formula, space group, system, theory, remark, substitution energy [eV]
FeNiB2, Amm2, "substitutional Al on the Ni site, 1 in every 6 substituted", PBE, -, 0.9
WMoSTe3, P3m1, "substitutional Se on the Te site (site 1 of 3), 1 in every 12 substituted", rev-vdW-DF2, -, -0.7
K2HgO2, I4/mmm, "substitutional Al on the Hg site, 1 in every 5 substituted", PBEsol, -, -2.2
Sr2HfRuO6, I4/m, "substitutional K on the Sr site, 1 in every 6 substituted", SevenNet-0 (machine-learned potential), -, 2.6
Si6Ge3CSn2, P1, "substitutional As on the Ge site (next to 1 Ge, 1 Si and 2 Sn), 1 in every 12 substituted", PBEsol, -, -0.2
InGaS2, R3m, "Hg substituting for In, 1 in 7", r2SCAN, doubtful: it includes the strain energy of another functional's geometry, 1.9
TaNb5As3P3, C2, "substitutional S on the P site (next to 6 Nb), 1 in every 9 substituted", PBE, doubtful: it includes the strain energy of another functional's geometry, -0.1
Si4GeC3, P-43m, "substitutional B on the Ge site, 1 in every 4 substituted", r2SCAN+rVV10, doubtful: it includes the strain energy of another functional's geometry, -2.2
Ag, Fm-3m, "Pd substituting for Ag, 1 in 27", SevenNet-0 (machine-learned potential), -, -0.2
Sn2SiS4, P21/c, "Au substituting for Sn (3-fold site), 1 in 8", r2SCAN+rVV10, doubtful: it includes the strain energy of another functional's geometry, 2.3
InGaAl2N4, P-42m, "substitutional Hg on the Al site, 1 in every 8 substituted", PBEsol, -, 6.2
LiHg3, P63/mmc, "substitutional In on the Li site, +1.2% (0001) epitaxial strain, dopant fraction 1/6", PBEsol, -, 1.1
Ti3V2Si3, P63/mcm, "substitutional Cr on the vanadium site, 1 in every 8 substituted", PBEsol, -, 0.4
SnBiSbTe4, R3m, "substitutional Zn on the Bi site, 1 in every 4 substituted", LDA, doubtful: it includes the strain energy of another functional's geometry, 0.7
cadmium telluride, P3m1, "substitutional As on the Te site, 1 in every 18 substituted", PBE+D3(BJ), doubtful: it includes the strain energy of another functional's geometry, 1.6
TaMo, Cmmm, "substitutional W on the Ta site, 1 in every 16 substituted", r2SCAN, doubtful: it includes the strain energy of another functional's geometry, -0.1